DFT results

Calculations on the reaction [C6H6N]* + Hf(NO3)4 → NO3* + [C6H6N]Hf(NO3)3 at a full inhibitor layer of aniline (bound by aniline → C6H6N* + ½ H2; 5.4 per nm²), less one molecule per cell, on clean Cu(111) (1.48 nm² surface unit cell, gas-phase pressure of 10 Pa) with transition-state theory on optB88-vdW//r2SCAN+rVV10 (remark: not checked against measurements; a higher saddle may lie on the way; a surface atom is drawn up, over an unknown barrier; an unconfirmed saddle; with estimated vibrations) yield a log10 of the site-normalised net rate (s⁻¹) at 150 °C, parallel reactions not considered of -22.8, a log10 of the site-normalised net rate (s⁻¹) at 250 °C, parallel reactions not considered of -18.6 and a log10 of the site-normalised net rate (s⁻¹) at 350 °C, parallel reactions not considered of -15.7. With ωB97X-D3(BJ), we obtain for the gas-phase TS for protolytic formation of Mo(NH2NH)F5 from MoF6 and N2H4 with release of HF (singlet-state reaction) a forming H–F bond length of 1.01 Å and a H–F Mayer bond order (forming bond) of 0.74. With harmonic transition-state theory on optB88-vdW//rev-vdW-DF2, we obtain for the step ZnCl(ad) + H(ad) → HCl(ad) + Zn(ad) on the Co (0001) facet (remark: the same calculation in rev-vdW-DF2 missed its lab check on barriers; probably too high; only an estimate, as no saddle converged) a log10(kf/s⁻¹) at 200 °C, per site at unit coverages of -4.0, a log10(kf/s⁻¹) at 300 °C, per site at unit coverages of -0.7, a log10(kf/s⁻¹) at 400 °C, per site at unit coverages of 1.7 and a lg(k_rev/s⁻¹) at 300 °C, site-normalised, unit coverages of 11.2. With PBEsol on r2SCAN+rVV10 geometries, we obtain for a (111)-oriented SrTiO3/CaZrO3 perovskite superlattice (2 and 2 cation planes in turn, stress-free, space group R3, pseudocubic axes a ≤ b ≤ c) (remark: not checked against measurements) an average titanium Born charge along a of 6.03 e, an average Born effective charge of Ti along the b axis of 6.03 e, an average c-axis Born charge of titanium of 6.04 e, an average zirconium Born charge along a of 6.07 e, an average Born effective charge of Zr along the b axis of 6.07 e and an average c-axis Born charge of zirconium of 6.08 e.